{"formula": "OH/H-terminated Ge(100)-(2×1), one of each per dimer, with all OH groups on the same side of the dimer row", "case": "reaction O-H* + Ta(NMe2)5 → O-Ta(NMe2)4* + HNMe2 (first ligand exchange), 1.28 nm² surface cell", "xc": "RPBE//r²SCAN+rVV10", "remark": "not checked against measurements", "adsorption energy before reaction (negative if bound) [eV]": 1.30, "reaction energy (from the separated reactants to the separated products) [eV]": -0.24, "reaction energy (from the separated reactants to the separated products, at the best site found) [eV]": -0.43, "reaction energy (from the separated reactants to the adsorbed products, before desorption) [eV]": 0.22, "desorption energy of the gaseous product [eV]": -0.47}